{"compound": "In4Se3S", "space_group": "P3m1, trigonal", "method": "r2SCAN", "hole mass (harmonic mean over directions) [m_e]": 0.229}
{"compound": "ZnSnCl6", "space_group": "R-3, rhombohedral", "method": "WC", "remark": "doubtful", "hole mass (harmonic mean over directions) [m_e]": 1.039}
{"compound": "PbAl2HfO6", "space_group": "P4/mmm, tetragonal", "method": "r²SCAN+rVV10", "remark": "doubtful", "hole mass (harmonic mean over directions) [m_e]": 0.474}
{"compound": "Al4Se3S", "space_group": "P3m1", "method": "r²SCAN+D3(BJ)", "hole mass (harmonic mean over directions) [m_e]": 0.548}
{"compound": "LiPZr2O6", "space_group": "P4/mmm, tetragonal", "method": "mBJ", "remark": "doubtful", "hole mass (harmonic mean over directions) [m_e]": 2.156}
{"compound": "Ba2AlTaO6", "space_group": "Fm-3m", "method": "PBEsol", "remark": "doubtful", "hole mass (harmonic mean over directions) [m_e]": 1.191}
{"compound": "CdZnIn4O8", "space_group": "F-43m, cubic", "method": "RPBE", "remark": "doubtful", "hole mass (harmonic mean over directions) [m_e]": 3.594}
{"compound": "BaK2S2", "space_group": "P-3m1, trigonal", "method": "PBEsol", "remark": "doubtful", "hole mass (harmonic mean over directions) [m_e]": 2.461, "transverse speed of sound in a polycrystal [km/s]": 2.185, "elastic Debye temperature [K]": 229.3}
{"compound": "Ga2AlN3", "space_group": "Cm, monoclinic", "system": "uniaxial strain ε = +3% along [100]", "method": "PBE", "hole mass (harmonic mean over directions) [m_e]": 0.505, "energy relative to the unstrained cell [meV/atom]": 8.682, "uniaxial stress, positive in tension [GPa]": 8.020}
{"compound": "Ge2SeTe", "space_group": "Pmn21", "method": "LDA", "hole mass (harmonic mean over directions) [m_e]": 0.255}
{"compound": "Mg2HfZrO6", "space_group": "Fm-3m, cubic", "method": "PBEsol", "remark": "doubtful", "hole mass (harmonic mean over directions) [m_e]": 1.610}
{"compound": "AlTaO4", "space_group": "Cmc21, orthorhombic", "system": "uniaxial strain ε = +1.5% along [001]", "method": "PBE", "remark": "doubtful", "hole mass (harmonic mean over directions) [m_e]": 1.308}
{"compound": "Zn4Te3Se", "space_group": "P-43m, cubic", "method": "revTPSS", "hole mass (harmonic mean over directions) [m_e]": 0.211}
{"compound": "TlGaS2", "space_group": "P-6m2, hexagonal", "method": "LDA", "remark": "doubtful: the gap is so narrow that the bands may be inverted", "hole mass (harmonic mean over directions) [m_e]": 0.184}
{"compound": "Sn2GeSiO8", "space_group": "C2", "system": "+1.5% biaxial strain in the (100) plane, other dimensions held", "method": "PBEsol", "remark": "doubtful", "hole mass (harmonic mean over directions) [m_e]": 4.629}
{"compound": "Sc2PbSnO6", "space_group": "R-3, rhombohedral", "method": "rSCAN", "hole mass (harmonic mean over directions) [m_e]": 6.438}